First-principles data

r2SCAN predicts that Li substituting for Ni in NbIrNiZn (space group I-4m2) (1 in 8) (remark: doubtful: the average over energy may be far from the value at the Fermi level itself, and can even change the other way) has an average DOS within approximately ±0.4 eV of the Fermi level of 0.482 states/eV per atom. HSE06 predicts that In8N5P3 (space group Pm, No. 6) has an average DOS within approximately ±0.4 eV of the Fermi level of 0.049 states/eV per atom. GAM predicts that MgScAu2 (space group Fm-3m, No. 225) has an average DOS within approximately ±0.4 eV of the Fermi level of 0.593 states/eV per atom. r²SCAN+D3(BJ)-ATM+SOC gives a substitutional Si impurity at the Al site (4-fold site) in La2Ag4ZnAl3 (space group C222, No. 21) (substituted fraction x = 1/9) an average DOS within approximately ±0.4 eV of the Fermi level of 0.583 states/eV per atom. r2SCAN gives a neutral Ir-site vacancy in IrCu7 (space group P4/mmm, No. 123) (32-atom simulation cell) an average DOS within approximately ±0.4 eV of the Fermi level of 0.472 states/eV per atom. HSE06 gives a neutral Al-site vacancy in Ba4Au3Al (space group Pmm2, No. 25) (32-atom simulation cell) an average DOS within approximately ±0.4 eV of the Fermi level of 0.674 states/eV per atom. rSCAN gives a substitutional P impurity at the C site (next to 3 Mo and 3 Nb) in Nb2Mo2AlC3 (space group P6_3/mmc, No. 194) (16.7% P doping) an average DOS within approximately ±0.4 eV of the Fermi level of 0.518 states/eV per atom. LAK predicts that ZrRhAs (space group Pnma, No. 62) (remark: doubtful: the average over energy may be far from the value at the Fermi level itself, and can even change the other way) has an average DOS within approximately ±0.4 eV of the Fermi level of 0.248 states/eV per atom. r2SCAN predicts that Nb3Cr (space group Fm-3m, No. 225) has an average DOS within approximately ±0.4 eV of the Fermi level of 1.238 states/eV per atom. TM predicts that a substitutional Ga impurity at the B site in orthorhombic ruthenium diboride (12.5% Ga doping) has an average DOS within approximately ±0.4 eV of the Fermi level of 0.271 states/eV per atom. r2SCAN gives a substitutional Zn impurity at the Nb site in anti-NiAs-type niobium(III) nitride (substituted fraction x = 1/18) an average DOS within approximately ±0.4 eV of the Fermi level of 0.251 states/eV per atom. GFN1-xTB (tight binding) predicts that Bi substituting for Ti in anti-CdI2-type Ti2O (space group P-3m1) (1 in 18) (remark: doubtful: it relaxed to a cell whose proportions differ from the given one's by over 8%) has an average DOS within approximately ±0.4 eV of the Fermi level of 2.747 states/eV per atom. PBEsol predicts that a substitutional Zn impurity at the Pd site in Pd3Cu4 (space group R-3, No. 148) (16.7% Zn doping) (remark: doubtful: the average over energy may be far from the value at the Fermi level itself, and can even change the other way) has an average DOS within approximately ±0.4 eV of the Fermi level of 0.407 states/eV per atom. r2SCAN predicts that MgPt4Ni4 (space group I4/mmm, No. 139) has an average DOS within approximately ±0.4 eV of the Fermi level of 0.901 states/eV per atom, a near-EF spin polarization of -50.02 % and a largest atomic spin magnetic moment of 0.832 Bohr magnetons. r²SCAN+SOC predicts that a neutral B-site vacancy in In2BPAs2 (space group Imm2, No. 44) (30-atom simulation cell) has an average DOS within approximately ±0.4 eV of the Fermi level of 0.305 states/eV per atom. N12 gives a neutral Te-on-P antisite in La6GeP2Te3 (space group P-1, No. 2) (36-atom simulation cell) (remark: doubtful: the average over energy may be far from the value at the Fermi level itself, and can even change the other way) an average DOS within approximately ±0.4 eV of the Fermi level of 0.581 states/eV per atom.